r2SCAN run on SrCu₃Al₅ [Pnma] finished: current spin polarization P (majority minus minority) = 0.00 %, smallest principal value of the plasma frequency tensor = 2.66 eV, largest principal plasma frequency = 5.41 eV, ρ × λ = 19.4 10⁻¹⁶ Ω m², ρλ figure of merit along the optimum axis = 11.1 10⁻¹⁶ Ω m², resistivity–mean free path product along the least favorable axis = 40.9 10⁻¹⁶ Ω m²
r2SCAN+rVV10 run on C₅H₄O₃N₂S₂ [P1̄] (remark: no self-trapped carrier was found) finished: stabilisation energy of the self-trapped hole relative to the delocalised hole = 0.00 eV
a search for surface states (r2SCAN) run on Ca₂Sn₃O₈ [C2/m] finished: calculated extent of unoccupied surface states into the band gap = 0.00 eV, calculated extent of occupied surface states into the band gap = 0.07 eV, calculated energy range of the band gap covered by surface states = 0.07 eV
HSE06 run on NaCaTiTaO6 [Pc] finished: calculated Eg^dir = 4.12 eV